Relaxed structures from a DFT study of interstitial Ru in SiC (P63mc); 4H polytype

They can include metastable forms, forms that only their symmetry keeps from distorting, and reference structures, such as a clean host or a free molecule. Many lattices were held, and may come from another functional. Learned potentials proposed many of the starting structures, and made any amorphous part.

A supercell with the defect (80 C, 1 Ru and 80 Si atoms, charge -1, net moment 1 μB), relaxed in HSE06:
161
Lattice="-6.1558 10.6622 0 7.6948 -2.6655 -10.0772 -12.3116 -5.3311 0" pbc="T T T"
Si -3.061 -5.324 -10.071
Si -9.225 -0.002 -10.065
Si 3.078 0.005 -10.073
Si -10.743 2.675 -10.069
Si -7.676 2.67 -10.068
Si 1.543 2.663 -10.076
Si -3.085 5.323 -10.06
Si -6.144 -5.308 -10.048
C -6.151 -5.321 -8.169
C -3.075 -5.33 -8.186
C -7.694 -2.663 -8.186
C -4.62 -2.67 -8.205
C -1.541 -2.676 -8.217
C 1.538 -2.667 -8.194
C 4.618 -2.662 -8.197
C -9.23 0.001 -8.179
C -6.164 0.002 -8.202
C -3.089 0.004 -8.217
C 0.009 0.007 -8.214
C 3.083 0.005 -8.186
C -10.764 2.666 -8.179
C -7.686 2.664 -8.179
C -4.62 2.665 -8.195
C -1.54 2.665 -8.194
C 1.546 2.668 -8.188
C -6.155 5.329 -8.192
C -3.084 5.326 -8.176
C -0.001 5.327 -8.184
Si -4.613 -6.218 -7.553
Si -3.082 -3.553 -7.569
Si 0 -3.555 -7.568
Si -6.156 -3.549 -7.551
Si -7.696 -0.889 -7.555
Si -4.631 -0.897 -7.588
Si -1.539 -0.892 -7.61
Si 1.54 -0.89 -7.568
Si 4.618 -0.889 -7.557
Si -9.229 1.777 -7.552
Si -6.153 1.773 -7.556
Si -3.081 1.78 -7.574
Si 0.002 1.781 -7.57
Si 3.079 1.778 -7.553
Si -7.693 4.444 -7.555
Si -4.622 4.438 -7.552
Si -1.541 4.437 -7.551
Si 1.538 4.443 -7.556
Si -3.079 7.109 -7.559
Si -0.001 7.108 -7.564
C -1.552 -0.943 -5.809
C -7.691 -6.224 -5.664
C -9.233 -3.554 -5.659
C -6.162 -3.558 -5.661
C -3.103 -3.578 -5.681
C -10.776 -0.883 -5.662
C -7.711 -0.891 -5.663
C -4.671 -0.91 -5.715
C 1.56 -0.893 -5.678
C -12.317 1.774 -5.667
C -9.234 1.778 -5.659
C -6.159 1.772 -5.66
C -3.096 1.804 -5.687
C 0.012 1.804 -5.681
C -10.774 4.434 -5.662
C -7.695 4.44 -5.66
C -4.623 4.438 -5.66
C -1.544 4.431 -5.657
C -6.141 7.087 -5.679
C -3.082 7.106 -5.663
Si -1.544 -2.735 -5.089
Si -3.171 0.034 -5.129
Si 0.057 0.046 -5.08
Si -9.222 -5.33 -5.032
Si -6.154 -5.335 -5.041
Si -10.765 -2.656 -5.033
Si -7.696 -2.665 -5.036
Si -4.621 -2.669 -5.04
Si -9.241 0.003 -5.039
Si -6.174 -0.005 -5.036
Si -1.54 2.641 -5.027
Si -10.777 2.661 -5.042
Si -7.694 2.665 -5.036
Si -4.623 2.668 -5.032
Si -9.238 5.32 -5.034
Si -6.153 5.325 -5.031
Si -3.08 5.326 -5.039
Si -0.007 5.329 -5.042
Si -4.625 8 -5.039
Si -1.543 7.994 -5.042
Ru -1.602 -0.712 -3.654
C -4.666 -2.726 -3.153
C -3.452 -0.113 -3.205
C -12.309 0.02 -3.153
C -9.249 0.011 -3.152
C -13.85 2.659 -3.153
C -10.775 2.661 -3.154
C -12.304 5.311 -3.153
C -4.597 7.984 -3.15
C -9.172 -5.325 -3.145
C -7.696 -2.666 -3.148
C -10.744 -2.633 -3.145
C -6.224 -0.001 -3.148
C 0.24 0.056 -3.106
C -7.696 2.665 -3.148
C -4.624 2.677 -3.144
C -1.515 2.731 -3.137
C -9.237 5.301 -3.147
C -6.147 5.312 -3.145
C -3.08 5.327 -3.148
C -7.717 7.842 -3.143
Si -10.673 -4.404 -2.495
Si -7.661 -4.444 -2.522
Si -3.174 -1.858 -2.452
Si -9.22 -1.759 -2.524
Si -6.164 -1.777 -2.523
Si -12.284 -1.743 -2.517
Si -13.855 0.887 -2.525
Si -10.779 0.896 -2.526
Si -7.724 0.893 -2.523
Si -4.702 0.907 -2.507
Si -12.315 3.545 -2.528
Si -9.237 3.543 -2.525
Si -15.379 3.562 -2.523
Si -6.151 3.556 -2.521
Si -3.077 3.556 -2.511
Si -10.773 6.187 -2.522
Si -7.693 6.176 -2.508
Si -4.615 6.213 -2.521
Si -6.098 8.863 -2.457
Si -1.311 1.038 -2.414
C -10.73 -4.425 -0.6
C -12.298 -1.771 -0.621
C -9.222 -1.773 -0.631
C -6.15 -1.775 -0.622
C -13.851 0.889 -0.628
C -10.773 0.89 -0.633
C -7.698 0.892 -0.629
C -4.631 0.904 -0.613
C -1.51 0.924 -0.569
C -9.234 3.55 -0.631
C -15.388 3.56 -0.624
C -12.315 3.554 -0.635
C -6.149 3.557 -0.627
C -3.071 3.556 -0.614
C -13.834 6.223 -0.625
C -10.767 6.214 -0.622
C -7.689 6.199 -0.612
C -4.613 6.222 -0.621
C -9.244 8.874 -0.587
C -6.145 8.882 -0.587
Si -7.689 -2.665 -0.004
Si -12.309 0.002 -0.009
Si -9.233 -0.003 -0.014
Si -6.159 0.003 -0.002
Si -3.078 0.009 -0.022
Si -13.854 2.667 -0.01
Si -10.778 2.667 -0.017
Si -7.689 2.669 -0.013
Si -12.307 5.328 -0.005
Si -9.231 5.324 -0.002
Si -3.077 5.333 0
Si -7.696 7.984 -0.001
